Calculated properties

Q: What does HSE06 give for B_Si at the CaF₂/Si(111) heterointerface (1.95×10¹⁴ atoms/cm²) (remark: an idealized interface; this method failed its lab check)?
A: The segregation energy (from the interior of Si) is 0.02 eV.

Q: What does r²SCAN give for substitutional Ge at the SiO₂/Si(111) interface, Si site, abrupt interface model (0.49×10¹⁴ atoms/cm²) (remark: an idealized interface; this method failed its lab check)?
A: The segregation energy (from the interior of Si) is -0.09 eV and the potential step from the dopant (rise of SiO2's bands against Si's) is -0.01 eV.